Computed values

[rVV10] TiTaSnS6 (No. 8): density of states within about 0.2 eV of the Fermi level = 0.289 states/eV per atom